DFT results

* unsupported 5-cation-layer slab model of the (111) surface of cubic fluorite CeO₂ (Fm-3m), O-to-N exchange at 3:2, 1× per face per 51 Å² cell: r2SCAN+rVV10 (remark: not checked against measurements) surface stress f along the 7.67 Å cell axis (f > 0 for tension) 0.57 N/m, surface stress perpendicular to the 7.67 Å cell edge (tensile positive) 0.57 N/m, magnitude of the shear component of the surface stress along the 7.67 Å axis 0.01 N/m